Simulation summary

orthorhombic ZrTa3C4 (Pmmm) by optB86b-vdW (remark: doubtful: the k-mesh, or the interpolation on it, may be too coarse) -> total DOS at the Fermi energy 0.359 states/eV per atom
cubic Mo3ScN (Pm-3m), under 1.5 GPa pressure by PBEsol -> mean density of states in a window of roughly ±0.2 eV centred on E_F 0.998 states/eV per atom
GaTe, 2D sheet by PBEsol -> electron affinity 3.8 eV
monoclinic NbTi3O8 (C2/m), +2.4% (001) biaxial strain by LAK (remark: doubtful) -> mean density of states in a window of roughly ±0.4 eV centred on E_F 0.369 states/eV per atom
CuPt-ordered InGaAs2, under 1 GPa pressure by PBEsol -> volume 25 Å³/atom
Sn2S2SeTe (P3m1), +1% biaxial strain in the (0001) plane by LDA -> mean density of states in a window of roughly ±0.2 eV centred on E_F 0.249 states/eV per atom, elastic strain energy 1.559 meV/atom, average of the two in-plane principal stresses (tension taken as positive) 1.025 GPa
tetragonal HfSn3O8 (P-4m2) by PBEsol -> calculated band-gap energy 1.3 eV
hexagonal AgAu4Pd (P-6m2), under 3 GPa pressure by PBEsol -> dilatation ΔV/V -1.774 %